Within DFT (r2SCAN), Mn6AlSi [P4/mmm] is found to have a bulk modulus B of 126 GPa.
Within DFT (r2SCAN), the (110) MgAl₂SiN₄ surface [Pmn2₁, #31] is found to have a surface energy γ of 2.14 J/m2.
MgZnSn [F4̄3m, #216] was studied in DFT (r2SCAN), where its bulk modulus B equals 57 GPa.
Within DFT (r2SCAN), the (111̄) MnFe₄Ga surface [P1̄, #2] is found to have a work function φ of 4.15 eV.
Within DFT (r2SCAN), Rh₃₆IrSn₂₃ [R3, #146] (remark: the magnetic order is undecided) is found to have a largest atom-resolved magnetic moment of 0.71 μ_B, a Js of 0.02 T, an unsigned degree of spin polarisation at EF of 18 % and an energy by which FM order is favored over the best competing order of 1 meV per magnetic atom.
Within DFT (r2SCAN), Ca₂CoRu₃B₄ [P4̄m2, #115] is found to have a bulk modulus B of 97 GPa.
MnIn₁₅Te₈S₁₆ [Cm, #8] was studied in DFT (PBEsol), where its formation energy equals -0.42 eV per atom.
Within DFT (r2SCAN), Fe3CoB4 [Amm2] is found to have a largest atom-resolved magnetic moment of 2.18 μ_B, a Js of 1.12 T, an unsigned degree of spin polarisation at EF of 25 % and an energy by which FM order is favored over the best competing order of 21 meV per magnetic atom.